Relaxed structures from a DFT study of interstitial N near the interface of Si4O5N2 on Si(001)

They can include metastable forms and reference structures, such as a clean host or a free molecule. Learned potentials proposed many of the starting structures, and made any amorphous part.

A periodic cell (H6N23O54Si154, charge -1), relaxed in r2SCAN:
237
Lattice="11.5491 0 0 0 11.5491 0 -0.5436 -0.5228 28.8671" pbc="T T T"
O 10.935 7.269 0.159
O 0.414 11.323 0.333
Si 2.127 3.345 0.397
O 3.308 11.292 0.354
Si 10.325 11.422 0.522
Si 9.37 3.822 0.558
O 5.049 6.038 0.6
Si 4.95 11.251 0.642
Si 4.541 7.573 0.679
Si 5.154 3.279 0.797
N 1.431 4.695 0.979
Si 9.503 7.438 1.009
Si 2.263 7.744 1.095
Si 1.857 11.359 1.176
Si 9.586 1.796 1.832
O 5.566 8.075 1.85
Si 5.373 5.235 2.035
Si 9.569 9.579 1.97
Si 5.498 1.474 2.131
Si 1.861 1.842 2.189
Si 9.394 5.516 2.236
Si 1.661 5.786 2.175
Si 5.548 9.666 2.302
Si 1.827 9.509 2.481
Si 7.593 1.736 3.264
Si 11.393 1.918 3.399
Si 7.357 5.605 3.371
Si 7.629 9.658 3.401
Si 3.698 1.756 3.609
Si 3.596 5.62 3.551
Si 11.326 5.706 3.568
Si 11.327 9.513 3.564
Si 3.721 9.605 3.788
Si 7.493 3.674 4.727
Si 7.487 7.609 4.702
Si 7.588 -0.048 4.823
Si 11.362 -0.026 4.798
Si 3.695 3.716 4.914
Si 11.379 3.76 4.868
Si 3.701 7.552 4.92
Si 11.296 7.604 4.928
Si 3.658 -0.045 5.067
Si 5.67 -0.088 6.238
Si 9.475 -0.062 6.208
Si 1.747 3.712 6.244
Si 5.641 3.692 6.215
Si 9.411 3.727 6.165
Si 1.728 7.58 6.222
Si 5.645 7.588 6.209
Si 9.351 7.592 6.203
Si 1.674 -0.078 6.26
Si 9.415 9.536 7.55
Si 1.724 1.813 7.623
Si 5.635 1.799 7.608
Si 9.443 1.831 7.588
Si 5.649 5.645 7.558
Si 1.744 5.656 7.588
Si 9.41 5.653 7.554
Si 1.709 9.519 7.558
Si 5.624 9.517 7.569
Si 3.682 1.78 8.928
Si 3.699 5.656 8.922
Si 11.351 5.655 8.932
Si 3.652 9.528 8.883
Si 7.524 9.538 8.949
Si 11.349 9.517 8.916
Si 7.534 1.79 8.968
Si 11.362 1.806 8.966
Si 7.528 5.65 8.963
Si -0.179 -0.133 10.323
Si 3.662 -0.139 10.295
Si -0.176 3.721 10.304
Si 3.686 3.702 10.269
Si 7.518 3.71 10.297
Si -0.176 7.611 10.275
Si 3.662 7.62 10.257
Si 7.529 7.608 10.288
Si 7.516 -0.121 10.353
Si 1.771 3.679 11.643
Si 5.593 3.708 11.645
Si 9.438 3.667 11.63
Si 9.462 7.625 11.632
Si 5.581 7.681 11.616
Si 1.763 -0.15 11.693
Si 5.557 -0.133 11.685
Si 9.456 -0.131 11.698
Si 1.748 7.578 11.654
Si 9.481 5.636 12.851
Si 5.535 5.72 12.858
Si 5.557 1.783 13.034
Si 1.756 5.608 12.967
Si 1.746 1.774 13.066
Si 9.444 1.783 13.067
Si 1.804 9.476 13.078
Si 5.613 9.54 13.118
Si 9.448 9.509 13.078
Si 7.516 5.795 14.05
Si -0.212 5.453 14.254
Si 3.692 5.691 14.318
Si -0.183 1.721 14.447
Si 7.48 1.74 14.389
Si 3.669 1.827 14.45
Si -0.151 9.426 14.395
Si 3.71 9.467 14.53
Si 7.557 9.632 14.517
Si 7.328 3.875 15.288
Si -0.126 7.376 15.534
Si 7.531 7.562 15.605
Si -0.187 -0.236 15.804
Si 3.728 -0.096 15.818
Si -0.262 3.624 15.837
Si 3.608 3.823 15.754
Si 3.733 7.487 15.887
Si 7.621 -0.012 16.052
Si 9.07 3.867 16.745
Si 5.622 4.455 16.802
Si 9.489 7.09 16.786
Si 1.681 6.892 16.936
Si 1.74 0.17 17.027
Si 5.781 6.806 16.96
H 1.723 1.668 17.052
Si 1.7 4.385 17.068
Si 5.581 -0.05 17.299
N 9.29 5.432 17.417
Si 9.677 -0.055 17.467
O 8.307 2.759 17.769
O 1.359 7.855 18.237
O 5.373 10.104 18.208
O 6.045 3.954 18.347
N 5.647 1.345 18.402
N 9.781 7.63 18.427
O 10.251 1.103 18.511
O 1.98 3.712 18.548
O 6.286 6.963 18.52
O 9.463 10.225 18.46
Si 6.902 2.594 18.59
Si 9.709 6 18.955
Si 1.842 -0.064 19.361
Si 9.386 8.931 19.431
O 11.145 5.436 19.457
Si 4.433 9.93 19.548
N 3.561 -0.115 19.594
O 3.416 8.66 19.558
Si 1.807 8.371 19.696
Si 4.539 1.312 19.764
N 1.047 1.483 19.943
Si 7.144 7.04 19.899
Si 10.868 1.317 20.016
Si 1.926 3.032 20.023
N 7.801 8.645 20.022
O 7.404 2.296 20.088
N 8.494 5.904 20.131
N 1.189 9.986 20.071
N 3.49 2.513 20.55
O 1.366 7.093 20.681
O 7.565 -0.326 20.799
O 10.121 2.505 20.832
Si 0.452 5.692 20.821
O 10.369 9.03 20.77
O 5.413 9.689 20.812
O 10.608 -0.004 20.904
H 6.148 6.808 20.945
O 1.333 4.284 20.971
Si 7.018 9.724 21.078
Si 7.045 1.162 21.213
Si -0.104 10.195 21.196
N 5.367 1.126 21.306
Si 9.026 5.632 21.743
Si 3.886 1.582 22.044
N 10.76 5.861 22.029
H 2.883 0.513 22.054
Si 9.255 2.644 22.224
O 8.645 4.138 22.232
O 7.982 1.645 22.433
O 8.105 6.687 22.555
O 7.325 9.258 22.611
O 0.528 10.37 22.686
Si 7.246 7.804 23.337
O 5.658 7.422 23.38
O 10.221 2.327 23.458
O 4.004 1.994 23.609
Si 10.979 6.163 23.721
H 1.227 4.694 23.754
O 10.808 7.751 24.049
Si 1.033 10.867 24.18
O 2.56 -0.121 24.332
H 7.098 4.362 24.346
N 0.887 5.476 24.3
O 9.661 5.534 24.446
O 3.249 8.074 24.351
O 0.111 0.546 24.67
Si 4.73 7.504 24.708
Si 3.629 0.989 24.879
Si 10.501 1.648 24.899
N 7.857 7.738 24.934
N 0.9 9.455 25.133
N 7.13 4.948 25.167
Si 8.41 6.069 25.331
O 4.959 0.235 25.411
O 4.631 6.02 25.386
Si 10.926 8.724 25.353
O 9.815 9.886 25.469
O 9.231 0.888 25.564
Si 2.217 8.473 25.562
O 10.906 2.879 25.832
N 5.401 8.614 25.837
O 3.065 1.929 26.047
Si 1.374 5.517 25.969
Si 7.083 8.82 26.055
N 7.3 10.541 26.052
Si 5.76 5.131 26.177
O 1.844 7.046 26.236
O 2.52 4.434 26.327
Si 8.929 11.006 26.26
Si 5.956 -0.087 26.674
O 10.913 7.838 26.696
O 2.977 9.37 26.66
N 5.135 3.652 26.779
Si 3.438 3.242 26.953
N 0.04 5.185 27.003
N 8.896 6.116 26.955
Si 4.469 9.098 27.188
O 6.504 1.294 27.322
Si -0.342 3.512 27.297
O 6.318 6.013 27.435
Si 10.5 6.438 27.434
O 7.486 8.358 27.563
O 9.258 11.035 27.85
O 0.776 2.482 27.861
N 5.107 10.539 27.895
Si 6.105 2.758 27.954
Si 7.657 6.77 27.962
O 4.395 7.882 28.229
O 9.938 3.444 28.27
O 7.464 3.443 28.509
N 3.203 2.856 28.625
H 1.164 7.453 28.616

A periodic cell (H6N23O54Si154, net moment 1 μB), relaxed in r2SCAN:
237
Lattice="11.5491 0 0 0 11.5491 0 -0.5436 -0.5228 28.8671" pbc="T T T"
O 10.885 7.322 0.14
O 0.392 11.333 0.286
O 3.296 11.295 0.319
Si 9.306 3.838 0.53
O 5.059 6.018 0.541
Si 10.299 11.404 0.502
Si 4.529 7.543 0.612
Si 4.942 11.241 0.613
Si 5.279 3.224 0.779
Si 2.403 3.489 0.797
Si 2.218 7.825 0.916
Si 9.442 7.467 0.987
Si 1.837 11.353 1.121
Si 9.559 1.791 1.792
O 5.517 8.047 1.806
Si 5.517 5.213 1.944
N 2.524 4.727 2.006
Si 9.525 9.586 1.963
Si 5.499 1.43 2.139
Si 1.441 6.06 2.123
Si 1.846 1.771 2.246
Si 9.329 5.527 2.195
Si 5.507 9.636 2.272
Si 1.791 9.501 2.43
Si 7.59 1.706 3.259
Si 3.637 5.287 3.3
Si 11.351 1.885 3.39
Si 7.359 5.609 3.381
Si 7.583 9.641 3.382
Si 11.219 5.682 3.541
Si 11.294 9.487 3.528
Si 3.7 1.632 3.64
Si 3.68 9.487 3.747
Si 7.481 3.651 4.705
Si 3.61 7.344 4.731
Si 7.447 7.601 4.694
Si 7.568 -0.079 4.816
Si 11.338 -0.066 4.785
Si 11.371 3.73 4.842
Si 3.689 3.601 4.916
Si 11.245 7.585 4.9
Si 3.643 11.367 5.063
Si 9.398 3.713 6.144
Si 1.706 7.504 6.146
Si 5.55 7.508 6.118
Si 9.455 -0.1 6.198
Si 1.732 3.675 6.225
Si 5.638 3.656 6.203
Si 9.311 7.571 6.191
Si 1.654 11.42 6.244
Si 5.651 11.4 6.23
Si 5.624 5.615 7.532
Si 9.391 5.632 7.541
Si 1.694 9.449 7.51
Si 5.585 9.436 7.524
Si 9.398 9.504 7.544
Si 1.707 1.77 7.601
Si 5.613 1.752 7.587
Si 9.432 1.805 7.563
Si 1.724 5.62 7.566
Si 3.664 1.75 8.911
Si 7.518 1.758 8.943
Si 11.348 1.773 8.949
Si 3.679 5.627 8.904
Si 7.505 5.624 8.943
Si 11.336 5.625 8.918
Si 3.628 9.486 8.857
Si 7.49 9.485 8.919
Si 11.344 9.471 8.893
Si 3.648 7.591 10.246
Si -0.185 -0.171 10.301
Si 3.646 -0.174 10.272
Si 7.497 -0.161 10.322
Si -0.188 3.689 10.288
Si 3.671 3.674 10.254
Si 7.503 3.68 10.275
Si -0.185 7.579 10.269
Si 7.517 7.575 10.281
Si 9.425 3.64 11.612
Si 1.76 3.656 11.63
Si 5.582 3.683 11.629
Si 9.453 7.601 11.627
Si 5.569 7.658 11.608
Si 1.753 -0.174 11.68
Si 5.545 -0.157 11.665
Si 9.443 -0.165 11.673
Si 1.738 7.557 11.653
Si 9.475 5.609 12.84
Si 5.529 5.694 12.847
Si 5.553 1.759 13.02
Si 9.437 1.754 13.048
Si 1.752 5.584 12.96
Si 1.742 1.753 13.055
Si 1.797 9.463 13.08
Si 5.609 9.523 13.111
Si 9.444 9.491 13.074
Si 7.509 5.772 14.041
Si -0.217 5.439 14.246
Si 3.691 5.669 14.312
Si -0.188 1.707 14.436
Si 7.477 1.722 14.38
Si 3.668 1.812 14.44
Si -0.158 9.425 14.405
Si 3.71 9.459 14.53
Si 7.554 9.623 14.515
Si 7.33 3.857 15.287
Si -0.123 7.364 15.526
Si 7.53 7.546 15.591
Si -0.181 -0.228 15.821
Si 3.741 -0.1 15.821
Si -0.259 3.613 15.83
Si 3.616 3.805 15.754
Si 3.737 7.47 15.876
Si 7.633 -0.014 16.061
Si 9.076 3.858 16.743
Si 5.632 4.439 16.811
Si 9.491 7.081 16.774
Si 1.687 6.876 16.928
Si 1.756 0.177 17.033
H 1.738 1.675 17.047
Si 5.785 6.794 16.954
Si 1.706 4.368 17.068
Si 5.595 -0.042 17.311
N 9.295 5.425 17.412
Si 9.694 -0.024 17.503
O 8.321 2.756 17.776
O 1.379 7.842 18.23
O 5.378 10.107 18.206
N 5.678 1.339 18.436
O 6.062 3.948 18.357
N 9.782 7.629 18.413
O 6.295 6.972 18.511
O 9.495 10.235 18.471
O 10.244 1.128 18.576
Si 6.928 2.595 18.616
O 1.984 3.701 18.553
Si 9.713 6.001 18.947
Si 1.862 -0.057 19.368
Si 9.403 8.931 19.423
O 11.145 5.435 19.459
N 3.581 -0.105 19.618
O 3.433 8.662 19.561
Si 4.445 9.936 19.55
Si 1.824 8.369 19.686
Si 4.567 1.317 19.795
Si 7.151 7.058 19.888
N 1.064 1.479 19.971
Si 1.94 3.032 20.035
N 7.815 8.662 20.015
Si 10.886 1.317 20.078
O 7.447 2.315 20.117
N 8.498 5.915 20.126
N 1.204 9.983 20.054
N 3.507 2.523 20.568
O 1.373 7.095 20.678
O 7.587 -0.301 20.819
Si 0.459 5.695 20.816
O 10.393 9.007 20.762
O 5.431 9.708 20.811
O 10.619 -0.025 20.927
H 6.158 6.832 20.938
O 10.203 2.485 20.986
O 1.345 4.292 20.977
Si 7.035 9.746 21.069
Si -0.084 10.176 21.181
N 5.402 1.168 21.347
Si 7.088 1.19 21.251
Si 9.029 5.639 21.733
N 10.766 5.864 22.03
H 2.937 0.517 22.084
Si 3.908 1.614 22.07
O 8.644 4.154 22.245
Si 9.291 2.679 22.341
O 8.037 1.646 22.484
O 8.111 6.691 22.557
O 7.331 9.272 22.603
O 0.568 10.35 22.665
Si 7.24 7.816 23.309
O 5.651 7.427 23.355
O 3.97 2.056 23.638
O 10.174 2.524 23.688
H 1.336 4.801 23.71
Si 10.976 6.167 23.718
O 10.809 7.758 24.049
Si 1.03 10.889 24.148
O 2.541 -0.075 24.349
H 7.074 4.396 24.315
N 0.875 5.467 24.317
O 3.23 8.092 24.323
O 9.664 5.547 24.466
O 0.08 0.566 24.586
Si 4.713 7.519 24.672
Si 3.594 1.042 24.896
N 7.847 7.757 24.91
Si 10.572 1.697 25.024
N 0.888 9.492 25.121
N 7.111 4.963 25.15
Si 8.388 6.094 25.307
Si 10.909 8.773 25.319
O 4.927 0.283 25.414
O 4.599 6.032 25.357
O 9.804 9.945 25.403
Si 2.206 8.508 25.535
O 9.287 0.959 25.686
N 5.387 8.634 25.798
Si 1.36 5.558 25.973
Si 7.07 8.846 26.014
N 7.293 10.567 25.995
O 3.016 1.96 26.093
O -0.32 2.701 26.116
Si 5.733 5.149 26.148
O 1.832 7.086 26.224
Si 8.922 11.03 26.245
O 2.473 4.47 26.439
Si 5.954 -0.074 26.635
O 2.972 9.402 26.631
O 10.866 7.936 26.696
N 5.111 3.665 26.763
N 8.854 6.167 26.936
Si 3.422 3.267 27
N -0.011 5.293 26.985
O 6.555 1.304 27.246
Si 4.464 9.118 27.151
Si -0.329 3.662 27.427
O 6.278 6.038 27.405
Si 10.44 6.537 27.403
O 7.442 8.395 27.536
O 9.211 10.965 27.842
Si 6.12 2.745 27.877
Si 7.607 6.809 27.932
N 5.111 10.553 27.869
O 9.848 3.531 28.226
O 4.372 7.895 28.189
O 0.739 3.2 28.53
O 7.432 3.488 28.455
H 1.133 7.622 28.451
N 3.262 2.859 28.687

A periodic cell (H6N23O54Si154, net moment 1 μB), relaxed in r2SCAN:
237
Lattice="11.5491 0 0 0 11.5491 0 -0.5436 -0.5228 28.8671" pbc="T T T"
O 10.921 7.323 0.147
O 0.416 11.326 0.303
O 3.307 11.297 0.328
Si 9.257 3.823 0.515
Si 10.322 11.413 0.499
O 5.145 6.066 0.612
Si 4.66 7.607 0.638
Si 4.951 11.269 0.621
Si 1.937 3.437 0.67
Si 5.03 3.32 0.848
Si 2.385 7.847 0.947
Si 9.484 7.465 0.996
Si 1.858 11.346 1.138
N 1.134 4.668 1.623
Si 9.573 1.783 1.799
O 5.636 8.106 1.838
Si 5.512 5.256 2.031
Si 9.586 9.581 1.971
Si 5.463 1.486 2.123
Si 9.42 5.494 2.153
Si 1.994 6.025 2.249
Si 1.833 1.76 2.27
Si 5.589 9.699 2.29
Si 1.855 9.496 2.452
Si 0.002 5.225 3.076
Si 7.584 1.728 3.239
Si 11.35 1.764 3.427
Si 7.455 5.597 3.396
Si 7.66 9.663 3.405
Si 11.356 9.376 3.534
Si 3.705 1.733 3.64
Si 3.815 5.652 3.619
Si 3.756 9.601 3.761
Si 7.522 3.648 4.719
Si 7.544 7.606 4.7
Si 7.6 -0.049 4.818
Si 11.433 3.651 4.814
Si 11.384 7.37 4.754
Si 11.367 11.375 4.801
Si 3.724 3.7 4.921
Si 3.78 7.586 4.955
Si 3.668 -0.078 5.081
Si 9.456 3.71 6.123
Si 9.456 7.518 6.121
Si 5.689 -0.11 6.239
Si 1.769 3.678 6.23
Si 5.676 3.678 6.215
Si 1.747 7.513 6.163
Si 5.72 7.584 6.23
Si 9.487 11.434 6.203
Si 1.68 11.417 6.26
Si 9.443 5.624 7.529
Si 1.721 9.453 7.529
Si 9.46 9.467 7.511
Si 1.744 1.774 7.608
Si 5.657 1.78 7.603
Si 9.488 1.805 7.554
Si 1.767 5.623 7.573
Si 5.678 5.629 7.56
Si 5.662 9.503 7.583
Si 3.7 1.752 8.919
Si 7.572 1.77 8.942
Si 3.718 5.628 8.914
Si 11.374 5.629 8.92
Si 3.666 9.486 8.866
Si 7.572 9.496 8.935
Si 11.372 9.482 8.902
Si -0.163 1.782 8.956
Si 7.563 5.624 8.951
Si -0.159 -0.161 10.309
Si 3.674 -0.173 10.278
Si 7.553 -0.147 10.328
Si -0.159 3.697 10.295
Si 3.699 3.674 10.262
Si 7.543 3.683 10.284
Si -0.162 7.583 10.271
Si 3.676 7.59 10.254
Si 7.549 7.577 10.286
Si 9.455 3.644 11.624
Si 1.784 3.658 11.637
Si 5.612 3.682 11.631
Si 9.478 7.603 11.635
Si 5.597 7.654 11.612
Si 1.777 -0.171 11.685
Si 5.58 -0.16 11.658
Si 9.477 -0.15 11.691
Si 1.76 7.557 11.652
Si 9.491 5.612 12.85
Si 5.545 5.691 12.853
Si 5.569 1.756 13.019
Si 1.761 5.586 12.965
Si 1.753 1.754 13.061
Si 9.455 1.762 13.066
Si 1.812 9.461 13.077
Si 5.625 9.523 13.109
Si 9.458 9.495 13.078
Si 7.524 5.769 14.048
Si -0.207 5.433 14.258
Si 3.697 5.672 14.311
Si 7.485 1.721 14.386
Si 3.678 1.812 14.44
Si -0.143 9.415 14.399
Si -0.176 1.708 14.45
Si 3.719 9.461 14.526
Si 7.56 9.625 14.517
Si 7.327 3.853 15.292
Si -0.126 7.361 15.533
Si 7.529 7.548 15.591
Si -0.184 -0.244 15.812
Si 3.733 -0.101 15.822
Si -0.266 3.609 15.849
Si 3.607 3.807 15.751
Si 3.73 7.474 15.873
Si 7.612 -0.016 16.066
Si 9.057 3.851 16.763
Si 5.617 4.444 16.801
Si 9.483 7.082 16.78
Si 5.774 6.799 16.943
Si 1.681 6.877 16.934
Si 1.743 0.171 17.032
H 1.728 1.67 17.044
Si 1.7 4.37 17.076
Si 5.567 -0.041 17.329
N 9.275 5.426 17.413
Si 9.672 -0.053 17.473
O 8.289 2.76 17.803
O 1.358 7.84 18.234
O 5.342 10.109 18.223
O 6.025 3.954 18.352
N 9.76 7.629 18.423
O 10.236 1.104 18.524
N 5.631 1.34 18.455
O 6.266 6.979 18.503
O 9.457 10.227 18.465
Si 6.881 2.6 18.624
O 1.98 3.71 18.563
Si 9.68 6.001 18.951
Si 1.827 -0.058 19.368
Si 9.37 8.931 19.43
O 11.11 5.432 19.462
N 3.54 -0.109 19.637
O 3.393 8.661 19.576
Si 4.406 9.933 19.566
Si 1.784 8.369 19.695
Si 4.517 1.315 19.822
Si 7.113 7.059 19.885
Si 10.849 1.317 20.03
N 1.027 1.484 19.954
Si 1.903 3.036 20.042
N 7.78 8.66 20.019
O 7.368 2.323 20.134
N 8.455 5.915 20.119
N 1.162 9.986 20.055
N 3.46 2.522 20.596
O 1.326 7.097 20.685
O 7.528 -0.305 20.809
Si 0.415 5.696 20.824
O 10.35 9.027 20.774
O 5.39 9.694 20.825
O 10.59 -0.004 20.922
O 10.106 2.502 20.858
H 6.115 6.831 20.93
O 1.295 4.288 20.983
Si 6.995 9.738 21.075
Si -0.119 10.192 21.189
Si 7.017 1.178 21.253
N 5.338 1.153 21.38
Si 8.977 5.636 21.727
N 10.709 5.867 22.025
H 2.871 0.525 22.118
Si 3.848 1.617 22.107
Si 9.227 2.663 22.236
O 8.594 4.145 22.221
O 7.977 1.641 22.465
O 8.059 6.683 22.555
O 7.296 9.266 22.61
O 0.541 10.363 22.674
Si 7.201 7.811 23.32
O 5.613 7.419 23.368
O 10.181 2.416 23.503
O 3.894 2.068 23.679
Si 10.91 6.174 23.711
H 1.119 4.664 23.772
O 10.764 7.763 24.045
Si 1.005 10.881 24.169
N 0.808 5.471 24.299
O 3.201 8.098 24.346
O 2.507 -0.069 24.409
H 7.008 4.389 24.36
O 9.599 5.546 24.458
O 0.045 0.543 24.615
Si 4.688 7.533 24.691
Si 10.483 1.67 24.898
N 7.807 7.752 24.922
Si 3.557 1.057 24.955
N 0.862 9.477 25.134
N 7.059 4.951 25.198
Si 8.341 6.086 25.331
Si 10.882 8.756 25.329
O 4.914 0.302 25.417
O 4.571 6.067 25.414
O 9.771 9.921 25.428
O 9.215 0.941 25.599
Si 2.171 8.486 25.558
N 5.366 8.675 25.787
O 11.012 2.834 25.869
Si 1.287 5.537 25.956
Si 7.048 8.861 26.026
N 7.269 10.588 26.035
O 3.016 1.93 26.213
Si 5.685 5.161 26.204
O 1.771 7.057 26.214
Si 8.903 11.036 26.244
O 2.407 4.443 26.347
Si 5.924 -0.044 26.656
O 10.86 7.891 26.689
O 2.935 9.338 26.692
N 5.005 3.713 26.849
N -0.034 5.225 27.025
N 8.84 6.161 26.951
Si 3.306 3.309 27.069
Si 4.458 9.133 27.155
O 6.441 1.34 27.326
Si -0.466 3.573 27.297
O 6.281 6.037 27.446
Si 10.435 6.5 27.419
O 7.436 8.4 27.543
O 9.247 11.017 27.833
N 5.082 10.573 27.87
Si 5.959 2.766 27.975
Si 7.609 6.818 27.956
O 0.578 2.68 28.147
O 9.723 3.505 28.136
O 4.498 7.909 28.192
H 1.198 7.428 28.499
O 7.286 3.447 28.599
N 2.989 3.104 28.808

A periodic cell (H6N23O54Si154, net moment 1 μB), relaxed in r2SCAN:
237
Lattice="11.5491 0 0 0 11.5491 0 -0.5436 -0.5228 28.8671" pbc="T T T"
O 10.864 7.283 0.129
O 0.429 11.358 0.311
O 3.355 11.366 0.376
Si 9.103 3.768 0.513
Si 10.331 11.404 0.513
Si 4.99 11.234 0.648
Si 2.258 3.624 0.669
O 5.205 5.918 0.716
Si 4.619 7.444 0.676
Si 9.431 7.434 0.99
Si 2.316 7.555 1.034
Si 1.878 11.366 1.144
Si 5.024 3.165 1.699
Si 9.618 1.779 1.821
O 5.589 8.038 1.85
Si 9.576 9.559 1.969
Si 1.855 5.527 2.097
Si 1.937 1.852 2.228
Si 9.378 5.471 2.172
Si 5.486 5.324 2.258
Si 5.56 9.631 2.301
Si 5.764 1.19 2.367
Si 1.857 9.415 2.374
Si 7.786 1.657 3.429
Si 11.435 1.859 3.407
Si 11.407 5.539 3.412
Si 7.652 9.639 3.415
Si 7.476 5.604 3.497
Si 11.373 9.435 3.513
Si 3.788 1.713 3.643
Si 3.642 5.637 3.639
Si 3.713 9.574 3.757
Si 7.563 3.637 4.801
Si 11.371 7.48 4.816
Si 7.551 7.614 4.758
Si 11.411 11.434 4.783
Si 3.744 3.687 4.945
Si 11.412 3.694 4.865
Si 7.687 11.413 4.921
Si 3.704 7.569 4.966
Si 3.687 11.444 5.089
Si 1.778 3.672 6.249
Si 9.474 3.687 6.209
Si 1.729 7.54 6.23
Si 9.453 7.531 6.181
Si 5.677 7.561 6.224
Si 5.684 3.662 6.25
Si 1.701 11.422 6.271
Si 5.71 11.409 6.253
Si 9.573 11.393 6.263
Si 1.746 1.771 7.625
Si 5.659 1.753 7.618
Si 9.498 1.771 7.602
Si 1.772 5.619 7.595
Si 5.679 5.622 7.577
Si 9.46 5.621 7.573
Si 1.718 9.475 7.572
Si 5.655 9.478 7.592
Si 9.506 9.45 7.579
Si 3.703 1.744 8.932
Si 3.723 5.628 8.932
Si 3.671 9.487 8.888
Si 7.575 9.485 8.943
Si 7.569 1.749 8.963
Si -0.15 1.77 8.988
Si -0.16 5.624 8.954
Si 7.564 5.625 8.969
Si -0.152 9.475 8.968
Si -0.151 -0.161 10.348
Si 3.675 -0.174 10.296
Si 7.549 -0.164 10.344
Si -0.15 3.689 10.316
Si 3.704 3.669 10.27
Si 7.545 3.675 10.289
Si -0.139 7.571 10.31
Si 3.68 7.59 10.271
Si 7.557 7.575 10.303
Si 9.456 3.64 11.63
Si 1.794 3.652 11.65
Si 5.616 3.679 11.636
Si 9.486 7.601 11.648
Si 5.602 7.656 11.621
Si 1.787 -0.173 11.708
Si 5.58 -0.165 11.671
Si 9.475 -0.154 11.706
Si 1.776 7.551 11.682
Si 9.493 5.608 12.852
Si 5.546 5.689 12.852
Si 5.571 1.753 13.023
Si 1.773 5.577 12.977
Si 1.761 1.753 13.074
Si 9.454 1.762 13.07
Si 1.816 9.46 13.095
Si 5.626 9.521 13.118
Si 9.463 9.492 13.087
Si 7.524 5.772 14.043
Si -0.202 5.435 14.253
Si 3.707 5.664 14.318
Si -0.174 1.71 14.448
Si 7.486 1.721 14.385
Si 3.685 1.811 14.447
Si -0.143 9.422 14.412
Si 3.722 9.458 14.532
Si 7.565 9.625 14.517
Si 7.323 3.855 15.28
Si -0.127 7.362 15.528
Si 7.524 7.549 15.585
Si -0.188 -0.231 15.818
Si 3.734 -0.105 15.819
Si -0.26 3.614 15.837
Si 3.615 3.802 15.76
Si 3.728 7.472 15.869
Si 7.625 -0.017 16.057
Si 9.066 3.855 16.733
Si 5.625 4.446 16.801
Si 9.477 7.08 16.764
Si 5.765 6.799 16.931
Si 1.679 6.879 16.925
Si 1.744 0.179 17.025
H 1.739 1.678 17.041
Si 1.698 4.375 17.064
Si 5.581 -0.047 17.299
N 9.265 5.426 17.394
Si 9.673 -0.034 17.485
O 8.307 2.754 17.764
O 1.358 7.849 18.22
O 5.359 10.11 18.206
O 6.053 3.96 18.349
N 5.65 1.351 18.401
N 9.748 7.625 18.406
O 6.24 6.99 18.493
O 9.461 10.229 18.455
O 10.222 1.117 18.555
Si 6.907 2.599 18.594
O 1.961 3.716 18.552
Si 9.662 5.997 18.934
Si 1.826 -0.052 19.356
O 11.094 5.425 19.439
Si 9.361 8.927 19.408
Si 4.412 9.941 19.541
N 3.547 -0.1 19.589
O 3.397 8.669 19.561
Si 1.787 8.374 19.68
Si 4.531 1.326 19.752
Si 7.093 7.064 19.869
N 1.027 1.487 19.958
Si 1.9 3.041 20.027
N 7.772 8.66 20
N 1.165 9.989 20.047
Si 10.851 1.32 20.058
O 7.418 2.311 20.093
N 8.427 5.91 20.095
N 3.472 2.525 20.544
O 1.32 7.098 20.664
O 10.345 9.012 20.747
O 7.559 -0.306 20.787
Si 0.399 5.702 20.797
O 5.392 9.714 20.806
O 10.588 -0.014 20.924
O 10.144 2.495 20.935
H 6.096 6.843 20.916
O 1.285 4.296 20.969
Si 6.998 9.748 21.052
Si 7.047 1.18 21.215
Si -0.13 10.174 21.168
N 5.366 1.153 21.296
Si 8.945 5.645 21.704
H 2.89 0.506 22.037
Si 3.876 1.589 22.023
N 10.674 5.903 21.979
O 8.585 4.155 22.218
Si 9.23 2.677 22.289
O 7.98 1.643 22.454
O 8.024 6.695 22.534
O 7.295 9.285 22.59
O 0.501 10.308 22.663
Si 7.176 7.834 23.301
O 5.581 7.476 23.351
O 3.981 1.99 23.594
O 10.127 2.488 23.616
H 1.096 4.744 23.689
Si 10.867 6.234 23.655
O 10.719 7.816 24.016
Si 0.971 10.861 24.134
N 0.755 5.531 24.226
O 2.496 -0.133 24.283
H 7.025 4.416 24.277
O 9.581 5.589 24.424
O 3.164 8.113 24.358
O 0.028 0.546 24.568
Si 4.653 7.544 24.677
Si 3.557 0.973 24.827
N 7.778 7.773 24.905
Si 10.484 1.664 24.962
N 7.056 4.975 25.119
N 0.833 9.493 25.15
O 4.553 6.055 25.349
Si 8.32 6.112 25.293
Si 10.847 8.778 25.322
O 4.852 0.207 25.416
O 9.739 9.941 25.424
O 9.198 0.937 25.633
Si 2.134 8.49 25.575
N 5.328 8.633 25.823
Si 1.194 5.557 25.882
O 2.931 1.93 25.96
O -0.471 2.71 26.035
Si 7.01 8.845 26.034
N 7.239 10.568 26.049
O 2.335 4.454 26.131
Si 5.682 5.149 26.114
O 1.698 7.058 26.199
Si 8.87 11.031 26.265
N 4.994 3.674 26.65
Si 5.865 -0.105 26.663
Si 3.284 3.318 26.733
O 10.801 7.911 26.68
O 2.905 9.299 26.736
N 8.789 6.163 26.922
N -0.121 5.233 26.961
Si 4.422 9.044 27.211
O 6.342 1.301 27.313
Si 10.998 3.608 27.38
O 6.239 5.971 27.413
Si 10.377 6.516 27.392
O 7.377 8.365 27.549
Si 5.754 2.711 27.887
Si 7.553 6.779 27.942
N 5.079 10.489 27.896
O 9.228 10.997 27.853
O 9.54 3.483 28.088
O 4.404 7.795 28.23
O 0.494 3.013 28.446
N 3.069 3.054 28.416
H 1.22 7.224 28.549
O 7.017 3.288 28.759
N 4.324 2.459 28.859
